Formula & Symmetry & System & Functional & Remark & Result \\
\hline
amorphous SiOCN with 11% H (modelled as Si40O40N18C10H14) & - & reaction Si-C + CH3OH → Si-OCH3 + H-C of one molecule with one Si-C bond, at one 1.98 Å bond picked for a low transition state and for a low product, with the attacked Si bonded to 2 O, 1 N and 1 C, and the leaving C to 2 H and 2 Si at angles of 97°, 109° and 140° to the bond & transition-state theory on r2SCAN+rVV10 & not checked against measurements; the glass is a bond-switching model; no tunnelling or back reaction & log10 of the prefactor in s⁻¹ (including the zero-point term, 25 °C) 14.6; log10 of the rate constant in s⁻¹ (once the molecule is beside the bond, 400 °C) 13.3; log10 of the rate per bond in s⁻¹ (in equilibrium with the gas at 1 bar, 400 °C) 0.6; log10 of the prefactor in s⁻¹ (including the zero-point term, 400 °C) 14.1; log10 of the rate constant in s⁻¹ (once the molecule is beside the bond, 900 °C) 13.6; log10 of the rate per bond in s⁻¹ (in equilibrium with the gas at 1 bar, 900 °C) 2.2 \\
Ge(111) with one F bonded to every outermost Ge atom & - & etch step (*Ge)2GeF2 + Br2(g) → (*Ge)GeBrF2 + *GeBr (Br2 breaking the Ge-Ge back bond; once the site has reacted with 1 F2), 1.25 nm² slab cell & HSE06-D3(BJ)//r2SCAN+rVV10 & not checked against measurements; a ligand bridges two atoms, which the equation doesn't show; an adsorbed atom starts beneath the surface; other bonds change too & reaction energy (from the separated reactants to the product) -0.79 eV \\
monoclinic HfO$_2$ & - & substitutional Lu on the Hf site paired with substitutional Ti on the Hf site, charge +1, spin 1, about C1 symmetry, nucleus: Lu with 7 O at 2.14 to 2.30 Å, part of the defect, 3.88 Å from the atom with the most spin & PBEsol on HSE06 geometries & the isotropic part lacks core polarization & isotropic ¹⁷⁵Lu hyperfine coupling a -8.38 MHz; axial ¹⁷⁵Lu hyperfine coupling b (A∥ = a + 2b) 0.55 MHz \\
the reaction H2* + Cl* → HCl* + H* on Co/Si-terminated CoSi(100) precovered with 8.5 Cl per nm² & - & 1.17 nm² cell & rev-vdW-DF2 & this method missed its lab check on clean surfaces' barriers; the surface itself rearranges; the layer rearranges into a higher form than its reference, and a lower one may exist; the barrier may be too high, as the path starts above the reactants' lowest state & activation barrier from the separately adsorbed reactants 0.80 eV \\
diffusion of the W vacancy along the (211) twin boundary in C11b WSi2 & - & - & DFT-r2SCAN & not checked against measurements; may depend on the cell's width & migration barrier in the easiest direction minus the bulk's -2.55 eV; migration barrier in the easiest direction minus the bulk's, plus the segregation energy -3.03 eV \\
NiF$_2$ (bulk) & P42/mnm & etch reaction NiF2(s) + 2 HCOOH(g) → Ni(HCOO)2(g) + 2 HF(g) & rev-vdW-DF2//r2SCAN+rVV10 & only r2SCAN+rVV10 has a lab check's verdict; another spin state is close in energy & overall reaction energy per atom removed 2.00 eV \\
Zr-O bond breaking by acid hydrolysis (H$_3$O⁺, aqueous) in the Zr(OH)$_3$-OZr(OH)$_3$ cluster model of ZrO$_2$ & - & hydrolysis reaction, 6 additional explicit waters, etchant concentration 1 mol/L & r2SCAN-D4/SMD//B3LYP-D4 & this method missed its lab check; includes the metal's uptake of water; the metal may hold too few waters; forms with a further bridge, which can be much lower, were left out & Gibbs energy of the reactant complex relative to the separated reactants (25 °C) -127.1 kJ/mol; Gibbs energy of the transition state relative to the separated reactants (Zr-O forms and Zr-O breaks, 25 °C) -67.6 kJ/mol; Gibbs energy of the product complex relative to the separated reactants (25 °C) -96.1 kJ/mol \\
AlF$_3$ & - & F recoil, α-AlF$_3$, 2 Al neighbours, 176-atom supercell at 0 K, PKA ≈3° off a bond axis pointing towards that neighbour, 3° from the closest bond direction, 124° from c, impact parameter 0.1 Å with the Al atom 1.8 Å ahead, single trajectory at E$_{PKA}$ = 56.3 eV & DFT-r2SCAN & not checked against measurements & energy stored in the relaxed damage 5.54 eV \\
H-terminated 4H-SiC(000-1) & - & reaction Cl(g) + H* → HCl(g) (abstraction by a radical) at a surface C atom, A$_{cell}$ = 0.98 nm² & r2SCAN+rVV10 & its k-points omit Γ, so the gap may be too wide & highest occupied level of the slab (before the step, relative to vacuum) -4.17 eV; lowest unoccupied level of the slab (before the step, relative to vacuum) -0.93 eV; highest occupied level of the slab (after the step, with any gaseous product gone, relative to vacuum) -4.28 eV; lowest unoccupied level of the slab (after the step, with any gaseous product gone, relative to vacuum) -2.99 eV \\
CuAl$_2$ & I4/mcm, no. 140 & freestanding (101) thin film (t = 1.12 nm), 18-atomic-layer slab, both surfaces Al-terminated, unrelaxed spacing of 0.34 Å to the subsurface Cu layer, ordered O adlayer (4.3 atoms/nm²) on the top surface, T = 300 K, transport along [010] & DFT-r2SCAN & not checked against measurements & ballistic conductance per width (Fermi level shifted by -0.2 eV) 6.80 G₀/nm; ballistic conductance per width (Fermi level shifted by -0.1 eV) 7.11 G₀/nm; ballistic conductance per width (Fermi level shifted by +0.1 eV) 7.19 G₀/nm; ballistic conductance per width (Fermi level shifted by +0.2 eV) 6.83 G₀/nm \\
MgAl$_2$O$_4$ spinel & - & substitutional Gd on the Mg site & DD-RSH-CAM & - & distance from the Gd atom to its nearest neighbour, O (charge +1) 2.10 Å; displacement of the Gd atom from the lattice site (charge +1) 0.01 Å; distance from the Gd atom to its nearest neighbour, O (charge -1) 2.12 Å; displacement of the Gd atom from the lattice site (charge -1) 0.11 Å \\
TaAl$_3$ & I4/mmm, no. 139 & TiAl3-type (D022) structure, pulled in tension along [001] under a constant hydrostatic tension of 2 GPa, other stresses allowed to relax, stress and strain zeroed at the hydrostatic state & RPBE & past the first instability in r2SCAN & true tensile stress (at 30% tensile strain) 24.9 GPa \\